Computed values

Task: estimate the r²SCAN result for o-Hf₀.₂₅Zr₀.₇₅O₂ (Pca2₁, polar) with 3.12% of O sites vacant and uncompensated (stress-free, one Zr₂₄Hf₈O₆₂ SQS, monodomain, 1 = long axis, 3 = polarization direction with fluorite as the nonpolar reference) (remark: not checked against measurements).
Answer: elastic constant C44 88 GPa, elastic constant C55 86 GPa and elastic constant C66 125 GPa

Task: estimate the GGA-PBEsol result for polar orthorhombic (Pca21) HfO2 with Lu on 3.12% of the cation sites and Nb on 3.12% of the cation sites (stress-free, one quasi-random Hf30LuNbO64 cell, single domain, axis 1 the long one and 3 along the polarization as counted from fluorite) (remark: not checked against measurements).
Answer: elastic constant C44 90 GPa, elastic constant C55 91 GPa and elastic constant C66 132 GPa

Task: estimate the r2SCAN+rVV10 result for In,Ta-codoped polar orthorhombic HfO₂ (Pca2₁) with 12.5% In and 12.5% Ta on the cation sites (stress-free, one Hf₂₄In₄Ta₄O₆₄ SQS, monodomain, 1 = long axis, 3 = polarization direction with fluorite as the nonpolar reference) (remark: not checked against measurements).
Answer: elastic constant C44 94 GPa, elastic constant C55 89 GPa and elastic constant C66 131 GPa

Task: estimate the r2SCAN+rVV10 result for Pca2₁ HfO₂ with 9.38% Ca on cation sites, compensated by vacancies on 4.69% of O sites (stress-free, one Hf₂₉Ca₃O₆₁ SQS, monodomain, 1 = long axis, 3 = polarization direction with fluorite as the nonpolar reference) (remark: not checked against measurements; the polar phase is strongly distorted; a more distorted form of the stress-free polar phase is lower).
Answer: elastic constant C44 66 GPa, elastic constant C55 57 GPa and elastic constant C66 83 GPa

Task: estimate the GGA-PBEsol result for polar orthorhombic (Pca21) Hf0.5Zr0.5O2 with Fe on 18.8% of the cation sites and compensating vacancies on 4.69% of the O sites (stress-free, one quasi-random Hf13Zr13Fe6O61 cell, single domain, axis 1 the long one and 3 along the polarization as counted from fluorite) (remark: not checked against measurements; the gap is narrow, which makes responses unsure; an electronic state is unsure).
Answer: elastic constant C44 61 GPa, elastic constant C55 62 GPa and elastic constant C66 87 GPa

Task: estimate the DFT-LDA result for Pca2₁ ZrO₂ with 6.25% Lu on cation sites, compensated by vacancies on 1.56% of O sites ((111)-oriented film, ε = -2% (biaxial), one Zr₃₀Lu₂O₆₃ special quasirandom structure, monodomain, x1 along the long cell axis, x3 along P referenced to fluorite) (remark: not checked against measurements).
Answer: elastic constant C44 82 GPa, elastic constant C55 88 GPa and elastic constant C66 123 GPa

Q: What does GGA-PBEsol give for Zn,W-codoped polar orthorhombic ZrO₂ (Pca2₁) with 3.12% Zn and 3.12% W on the cation sites (stress-free, one Zr₃₀ZnWO₆₄ SQS, monodomain, 1 = long axis, 3 = polarization direction with fluorite as the nonpolar reference) (remark: not checked against measurements)?
A: The elastic constant C44 is 77 GPa, the elastic constant C55 is 78 GPa and the elastic constant C66 is 106 GPa.

Q: What does GGA-PBEsol give for polar orthorhombic (Pca21) ZrO2 with Sc on 9.38% of the cation sites and V on 9.38% of the cation sites (stress-free, one quasi-random Zr26Sc3V3O64 cell, single domain, axis 1 the long one and 3 along the polarization as counted from fluorite) (remark: not checked against measurements)?
A: The elastic constant C44 is 67 GPa, the elastic constant C55 is 38 GPa and the elastic constant C66 is 62 GPa.

Q: What does r2SCAN+rVV10 give for polar orthorhombic (space group No. 29) ZrO₂ co-substituted with La (6.25% of cation sites) and Al (6.25% of cation sites) plus compensating O-site vacancies (3.12% of O sites) (stress-free, one Zr₂₈La₂Al₂O₆₂ SQS, monodomain, 1 = long axis, 3 = polarization direction with fluorite as the nonpolar reference) (remark: not checked against measurements; the polar phase is strongly distorted)?
A: The elastic constant C44 is 60 GPa, the elastic constant C55 is 52 GPa and the elastic constant C66 is 80 GPa.

Task: estimate the GGA-PBEsol result for polar orthorhombic (Pca21) ZrO₂ with Sn on 3.12% of the cation sites (stress-free, one Zr₃₁SnO₆₄ SQS, monodomain, 1 = long axis, 3 = polarization direction with fluorite as the nonpolar reference) (remark: not checked against measurements).
Answer: elastic constant C44 82 GPa, elastic constant C55 81 GPa and elastic constant C66 119 GPa

Task: estimate the GGA-PBEsol result for polar orthorhombic (Pca21) Hf0.5Zr0.5O2 with Ga on 12.5% of the cation sites and Ta on 12.5% of the cation sites (stress-free, one quasi-random Hf12Zr12Ga4Ta4O64 cell, single domain, axis 1 the long one and 3 along the polarization as counted from fluorite) (remark: not checked against measurements).
Answer: elastic constant C44 71 GPa, elastic constant C55 64 GPa and elastic constant C66 99 GPa

Q: What does r²SCAN give for polar orthorhombic (space group No. 29) Hf₀.₅Zr₀.₅O₂ co-substituted with La (12.5% of cation sites) and Ce (6.25% of cation sites) plus compensating O-site vacancies (3.12% of O sites) (stress-free, one Hf₁₃Zr₁₃La₄Ce₂O₆₂ SQS, monodomain, 1 = long axis, 3 = polarization direction with fluorite as the nonpolar reference) (remark: not checked against measurements; the polar phase is strongly distorted)?
A: The elastic constant C44 is 72 GPa, the elastic constant C55 is 62 GPa and the elastic constant C66 is 81 GPa.

Q: What does GGA-PBEsol give for Pca2₁ HfO₂ with 6.25% Sc on cation sites, compensated by vacancies on 1.56% of O sites ((001)-oriented film, ε = -1% (biaxial), one Hf₃₀Sc₂O₆₃ special quasirandom structure, monodomain, x1 along the long cell axis, x3 along P referenced to fluorite) (remark: not checked against measurements)?
A: The elastic constant C44 is 86 GPa, the elastic constant C55 is 91 GPa and the elastic constant C66 is 130 GPa.

Q: What does GGA-PBEsol give for polar orthorhombic (Pca21) ZrO2 with La on 12.5% of the cation sites and compensating vacancies on 3.12% of the O sites, with the dopants filling adjacent cation planes in turn, normal to the polar phase's b axis (stress-free, Zr28La4O62 cell, single domain, axis 1 the long one and 3 along the polarization as counted from fluorite) (remark: not checked against measurements; linear only in small strains)?
A: The elastic constant C44 is 73 GPa, the elastic constant C55 is 60 GPa and the elastic constant C66 is 79 GPa.

Task: estimate the GGA-PBEsol result for Lu,Nb-codoped polar orthorhombic ZrO₂ (Pca2₁) with 12.5% Lu and 12.5% Nb on the cation sites (stress-free, one Zr₂₄Lu₄Nb₄O₆₄ SQS, monodomain, 1 = long axis, 3 = polarization direction with fluorite as the nonpolar reference) (remark: not checked against measurements).
Answer: elastic constant C44 78 GPa, elastic constant C55 78 GPa and elastic constant C66 115 GPa

Task: estimate the GGA-PBEsol result for La,Ta-codoped polar orthorhombic ZrO₂ (Pca2₁) with 6.25% La and 6.25% Ta on the cation sites (stress-free, one Zr₂₈La₂Ta₂O₆₄ SQS, monodomain, 1 = long axis, 3 = polarization direction with fluorite as the nonpolar reference) (remark: not checked against measurements).
Answer: elastic constant C44 78 GPa, elastic constant C55 76 GPa and elastic constant C66 111 GPa

Q: What does r2SCAN+rVV10 give for Pca2₁ HfO₂ with 6.25% Al on cation sites, compensated by vacancies on 1.56% of O sites (stress-free, one Hf₃₀Al₂O₆₃ SQS, monodomain, 1 = long axis, 3 = polarization direction with fluorite as the nonpolar reference) (remark: not checked against measurements)?
A: The elastic constant C44 is 75 GPa, the elastic constant C55 is 62 GPa and the elastic constant C66 is 108 GPa.

Task: estimate the r²SCAN result for polar orthorhombic (Pca21) Hf0.5Zr0.5O2 with S on 3.12% of the anion sites (stress-free, one Hf₁₆Zr₁₆O₆₂S₂ SQS, monodomain, 1 = long axis, 3 = polarization direction with fluorite as the nonpolar reference) (remark: not checked against measurements).
Answer: elastic constant C44 78 GPa, elastic constant C55 88 GPa and elastic constant C66 126 GPa

Q: What does DFT-LDA give for polar orthorhombic (Pca21) Hf0.5Zr0.5O2 with Sr on 3.12% of the cation sites and compensating vacancies on 1.56% of the O sites ((111) film at -2% biaxial strain, one quasi-random Zr16Hf15SrO63 cell, single domain, axis 1 the long one and 3 along the polarization as counted from fluorite) (remark: not checked against measurements)?
A: The elastic constant C44 is 90 GPa, the elastic constant C55 is 96 GPa and the elastic constant C66 is 128 GPa.

Task: estimate the r²SCAN result for polar orthorhombic (Pca21) HfO2 with Ba on 3.12% of the cation sites and compensating vacancies on 1.56% of the O sites ((001) film at -1% biaxial strain, one quasi-random Hf31BaO63 cell, single domain, axis 1 the long one and 3 along the polarization as counted from fluorite) (remark: not checked against measurements).
Answer: elastic constant C44 96 GPa, elastic constant C55 92 GPa and elastic constant C66 132 GPa

Q: What does r²SCAN give for Pca2₁ Hf₀.₅Zr₀.₅O₂ with 3.12% Mg on cation sites, compensated by vacancies on 1.56% of O sites ((001)-oriented film, ε = +2% (biaxial), one Zr₁₆Hf₁₅MgO₆₃ special quasirandom structure, monodomain, x1 along the long cell axis, x3 along P referenced to fluorite) (remark: not checked against measurements)?
A: The elastic constant C44 is 78 GPa, the elastic constant C55 is 56 GPa and the elastic constant C66 is 93 GPa.

Task: estimate the GGA-PBEsol result for polar orthorhombic (Pca21) ZrO2 with Y on 6.25% of the cation sites and Ta on 6.25% of the cation sites ((001) film at -2% biaxial strain, one quasi-random Zr28Y2Ta2O64 cell, single domain, axis 1 the long one and 3 along the polarization as counted from fluorite) (remark: not checked against measurements).
Answer: elastic constant C44 83 GPa, elastic constant C55 93 GPa and elastic constant C66 136 GPa

Task: estimate the GGA-PBEsol result for the polar Pca2₁ phase of HfO₂ with 12.5 cat.% Al and F on 6.25% of anion sites (stress-free, one Hf₂₈Al₄O₆₀F₄ SQS, monodomain, 1 = long axis, 3 = polarization direction with fluorite as the nonpolar reference) (remark: not checked against measurements; a more distorted form of the stress-free polar phase is lower).
Answer: elastic constant C44 78 GPa, elastic constant C55 62 GPa and elastic constant C66 100 GPa

Task: estimate the HSE result for polar orthorhombic (Pca21) HfO₂ with Ce on 25% of the cation sites (stress-free, one Hf₂₄Ce₈O₆₄ SQS, monodomain, 1 = long axis, 3 = polarization direction with fluorite as the nonpolar reference) (remark: not checked against measurements).
Answer: elastic constant C44 82 GPa, elastic constant C55 67 GPa and elastic constant C66 101 GPa

Q: What does DFT-LDA give for La,Ta-codoped polar orthorhombic Hf₀.₅Zr₀.₅O₂ (Pca2₁) with 3.12% La and 3.12% Ta on the cation sites (stress-free, one Hf₁₅Zr₁₅LaTaO₆₄ SQS, monodomain, 1 = long axis, 3 = polarization direction with fluorite as the nonpolar reference) (remark: not checked against measurements)?
A: The elastic constant C44 is 89 GPa, the elastic constant C55 is 93 GPa and the elastic constant C66 is 132 GPa.

Task: estimate the r2SCAN+rVV10 result for Pca2₁ HfO₂ with 3.12% Cd on cation sites, compensated by vacancies on 1.56% of O sites (stress-free, one Hf₃₁CdO₆₃ SQS, monodomain, 1 = long axis, 3 = polarization direction with fluorite as the nonpolar reference) (remark: not checked against measurements).
Answer: elastic constant C44 92 GPa, elastic constant C55 91 GPa and elastic constant C66 129 GPa

Q: What does r2SCAN+rVV10 give for Pca2₁ ZrO₂ with 6.25% Gd on cation sites, compensated by vacancies on 1.56% of O sites ((001)-oriented film, ε = -1% (biaxial), one Zr₃₀Gd₂O₆₃ special quasirandom structure, monodomain, x1 along the long cell axis, x3 along P referenced to fluorite) (remark: not checked against measurements)?
A: The elastic constant C44 is 74 GPa, the elastic constant C55 is 80 GPa and the elastic constant C66 is 118 GPa.

Q: What does DFT-LDA give for polar orthorhombic (space group No. 29) HfO₂ co-substituted with La (6.25% of cation sites) and Sc (6.25% of cation sites) plus compensating O-site vacancies (3.12% of O sites) (stress-free, one Hf₂₈La₂Sc₂O₆₂ SQS, monodomain, 1 = long axis, 3 = polarization direction with fluorite as the nonpolar reference) (remark: not checked against measurements)?
A: The elastic constant C44 is 86 GPa, the elastic constant C55 is 81 GPa and the elastic constant C66 is 112 GPa.

Q: What does GGA-PBEsol give for polar orthorhombic (Pca2_1) HfO₂, V on 12.5% of cation sites, compensating cation vacancies on 3.12% of cation sites (stress-free, one Hf₂₇V₄O₆₄ SQS, monodomain, 1 = long axis, 3 = polarization direction with fluorite as the nonpolar reference) (remark: not checked against measurements)?
A: The elastic constant C44 is 69 GPa, the elastic constant C55 is 52 GPa and the elastic constant C66 is 87 GPa.

Q: What does DFT-LDA give for Pca2₁ ZrO₂ with 6.25% La on cation sites, compensated by vacancies on 1.56% of O sites ((111)-oriented film, ε = +1% (biaxial), one Zr₃₀La₂O₆₃ special quasirandom structure, monodomain, x1 along the long cell axis, x3 along P referenced to fluorite) (remark: not checked against measurements)?
A: The elastic constant C44 is 78 GPa, the elastic constant C55 is 73 GPa and the elastic constant C66 is 103 GPa.

Q: What does r²SCAN give for polar orthorhombic Hf₀.₅Zr₀.₅O₂ (space group Pca2₁) ((101)-oriented film, ε = 0% (biaxial), one Hf₁₆Zr₁₆O₆₄ special quasirandom structure, monodomain, x1 along the long cell axis, x3 along P referenced to fluorite) (remark: not checked against measurements)?
A: The elastic constant C44 is 92 GPa, the elastic constant C55 is 89 GPa and the elastic constant C66 is 130 GPa.

Task: estimate the GGA-PBEsol result for Pca2₁ ZrO₂ with 6.25% Al on cation sites, compensated by vacancies on 1.56% of O sites ((001)-oriented film, ε = +2% (biaxial), one Zr₃₀Al₂O₆₃ special quasirandom structure, monodomain, x1 along the long cell axis, x3 along P referenced to fluorite) (remark: not checked against measurements).
Answer: elastic constant C44 63 GPa, elastic constant C55 31 GPa and elastic constant C66 68 GPa